Calculated properties

TM predicts that tetragonal CaOsPtSi2 in #119 has a cell volume per atom of 16.6 Å3/atom.
TASK gives tetragonal Ag2MgSiO4 in #82 (at p = 4 GPa) a calculated bandgap of 1.94 eV.